Simulation summary

low-density non-crystalline InGaZnO<sub>4</sub> (mass density 5.24 g/cm³), O atom (bonded to 1 Ga and 2 Zn; 3.27 Å from the defect) at interstitial H (charge +1; as a hydroxyl; nearest metals Ga at 2.4 Å, Zn at 2.7 Å, Zn at 2.9 Å, Zn at 2.9 Å and Ga at 3.1 Å) | LAK on r2SCAN geometries (remark: such values missed their lab check; a learned potential made the glass) | C_Q(¹⁷O) 4.73 MHz